DFT results

## adsorbate-free Ru(0001), band of the Pt-C stretch of CH3 bonded to Pt (mixed with the skeletal bend at C bonded to three C and Pt; skeletal bend at CH bonded to two C, Pt and Ru; one mode per cell) at the reacting site after the step Pt(MeCp)Me3 → C9H15Pt* + H* (Pt(MeCp)Me3 dissociates at a C-H bond of the ring's methyl), 1.0 nm² per periodic cell
r2SCAN+rVV10 results
remark: the product may have lower forms
average length of the bonds undergoing the stretching vibration: 2.039 Å
Cartesian harmonic force constant k coupling the two atoms along their bond: 11.1 eV/Å²
contrib. of named motion to band: 37 %

## the gas-phase protolysis MoOCl3 + (CH3)2NNH2 → MoO(CH3N(CH3)NH)Cl2 + HCl
ωB97X-D3(BJ) results
ΔS_r(T = 298 K, P = 1 bar): -49.7 J/(mol K)
vibrational zero-point term in Δ_rH: -8.8 kJ mol⁻¹

## Tl-doped Si3Ge (P-4m2, 2.08% of Si sites substituted, 7.5×10²⁰ cm⁻³), ordered alloy, periodic neutral dopants, site beside 2 Si and 2 Ge, undoped r2SCAN lattice, site symmetry mm2, no SOC
HSE06 on r2SCAN geometries results
remark: not checked against measurements; another form is close in energy, and other methods may prefer it; the band is ill-defined at some k-points
band-unfolding weight on the Fermi surface: 67 %
proportion of the band's wavefunction weight on Tl sites at E = E_F: 9.7 %
contribution of the replaced host atom to the band at the Fermi surface before doping: 1.4 %

## one additional Mg atom in an H-free amorphous SiOC network with 9% C, in charge state 0, mean value across supercells
r²SCAN results
remark: the glass is a bond-switching model; charge or spin leaves the guest in some cells
atoms-in-molecules charge of Mg at the migration TS: 1.35 e
total magnetization at the diffusion saddle point: 0.0 μB
closest-atom distance from Mg in the transition-state configuration for migration: 2.29 Å
host strain energy at the saddle point of the hop: 5.19 eV

## Co at the coincidence interface of Cu(111) with two sheets of 2H-MoS2, one solute atom per 1.04 nm², matched at 19:12 surface cells, rotated by 6.6°, MoS2 strained by -0.2% and -0.2%
RPBE+D4 results
remark: not checked against measurements; an idealized interface, with no sites tried inside the MoS2
E_seg at the most favorable segregation site, relative to a substitutional site in bulk Cu (negative if bound): -0.58 eV

## hydrogen-terminated silicon (111) surface (one H per topmost atom) after uptake of 1.7 HF per square nanometer, recoil ejection of H from the surface, outermost H atom with 1 H-Si bond to the surface, recoil along the outward surface normal, 1.15 nm² cell, 0 K
r2SCAN molecular dynamics results
remark: this method missed its lab check on differences between elements' cohesive energies; from the kinematics of one elastic head-on hit from behind, so not a sputtering threshold
min. He ion impact energy for threshold recoil: 6.78 eV
min. Ne ion impact energy for threshold recoil: 24.0 eV
min. Ar ion impact energy for threshold recoil: 45.4 eV
min. Kr ion impact energy for threshold recoil: 92.8 eV
min. Xe ion impact energy for threshold recoil: 144 eV
incident e⁻ energy at the onset of ejection by direct momentum transfer: 2.00 keV

## amorphous In-Ga-Zn-O (In:Ga:Zn = 1:1:2), Ga atom (bonded to 4 O; 3.35 Å from the defect) at an O vacancy (charge +2; the missing O was bonded to 2 In and 2 Zn; nearest metals Zn at 1.8 Å, In at 2.3 Å, In at 2.3 Å, Zn at 2.8 Å and Ga at 3.3 Å)
r²SCAN results
remark: such values missed their lab check; a learned potential made the glass; the sign means little, as η is near 1
nuclear quadrupole coupling constant C_Q of ⁷¹Ga: 19.0 MHz
asymmetry η_Q of the quadrupole coupling tensor: 0.91

## fluorinated bixbyite In2O3(111) with 3.4 F/nm², reaction In* + 3 F* + CH3COOH(g) → In vacancy + InF2(CH3COO)(g) + HF(g) at a top In atom (originally bonded to 3 O and 3 F), 1.78 nm² slab cell
ωB97M-V//r2SCAN+rVV10 results
remark: r2SCAN+rVV10 missed its lab check on which materials etch
total reaction energy per atom removed: 5.99 eV